Within DFT (LDA), CoAl₁₂ (Im3̄) is found to have a N(E) within ~0.4 eV of E_F of 0.399 states/eV per atom. The (010) surface of Tl3Cd2I7 (Pbam) (7.4 Å film) was studied in DFT-PBEsol, where its specific surface energy equals 0.1 J m-2. Within DFT-PBEsol, Cu2ZnSiSe2Te2 (C2) is found to have a bulk modulus B_0 of 66 GPa. A sheet of ZrSHBr (R3m) (1 layer) was studied in r2SCAN+D3(BJ), where its formation enthalpy equals -1.4 eV/atom. Within optPBE-vdW, the (100) surface of NbVO5 (P4/nmm) (13.5 Å film) is found to have a calculated minimum direct band gap of 2.094 eV. Within HSE12, the (001) surface of MgHfSb (P4/nmm) (22.0 Å film) is found to have a calculated VBM–CBM gap of 0.0 eV. Within MACE-MPA-0 (machine-learned potential), Fe₂AgAl₃ (P4/mmm) is found to have a formation enthalpy of -0.3 eV/atom. Within DFT-PBEsol, the (110) surface of Pb5SnS6 (P2/m) (10.8 Å film) is found to have a calculated minimum direct band gap of 0.468 eV. Y(Hf) in half-Heusler HfRhAs (1 in 8) was studied in DFT-PBEsol, where its energy of substitution equals 0.3 eV. V(In)× (site 1 of 5) in In₅AlAs₂Sb₄ (Pmm2) (24-atom cell) was studied in DFT (r2SCAN), where its N(E) within ~0.4 eV of E_F equals 0.335 states/eV per atom. Within hybrid DFT (HSE06), the (110) surface of K2MnH6 (Fm-3m) (11.4 Å film) is found to have a calculated VBM–CBM gap of 4.2 eV. Ru₃CuAl₄ (P4/mmm) was studied in r2SCAN+rVV10, where its formation enthalpy equals -0.7 eV/atom.